First-principles data

[PBEsol] La₃GaO in Pm-3m: lattice parameter a = 4.939 Å, ρ_calc = 6.925 g cm⁻³, average nearest-neighbor distance = 2.674 Å, average distance between Ga and its 12 nearest neighbours = 3.492 Å
[PET-OMat-S (machine-learned potential)] CdZn₂S₃ in P3m1, 1.5 GPa: volume = 22 Å3/atom